First-principles data

Calculations on cadmium substituting for copper in tetragonal lutetium copper oxide LuCu2O4 in I4_1/a, tetragonal (1-in-8 replacement) with r2SCAN (remark: doubtful: the cells may differ in a second way, such as a distortion that only some of them made, so their differences needn't come from the stated change) yield an energy of substitution of -0.25 eV.